{"compound": "lead zirconium oxide Pb3ZrO5", "space_group": "No. 29", "method": "r2SCAN+rVV10", "computed band gap Eg [eV]": 1.79}
{"compound": "Ca2SiO4", "space_group": "No. 15", "method": "HSE06", "computed band gap Eg [eV]": 6.16}
{"compound": "Cu8NiTa10F60", "space_group": "I4/m", "method": "r2SCAN+U", "computed band gap Eg [eV]": 2.58}
{"compound": "nickel zirconium ruthenium chloride Ni2ZrRuCl12", "space_group": "No. 149", "method": "r2SCAN+U+rVV10", "computed band gap Eg [eV]": 0.29}
{"compound": "palladium indium fluoride Pd2InF7", "space_group": "No. 2", "method": "r²SCAN", "computed band gap Eg [eV]": 1.46}
{"compound": "strontium magnesium phosphide Sr2MgP2", "space_group": "No. 36", "method": "HSE06", "computed band gap Eg [eV]": 1.97}
{"compound": "calcium vanadium oxide Ca5V3O13", "space_group": "No. 176", "method": "HSE06", "computed band gap Eg [eV]": 3.43}
{"compound": "niobium ruthenium sulfide NbRuS4", "space_group": "No. 2", "method": "r2SCAN+rVV10", "computed band gap Eg [eV]": 0.00}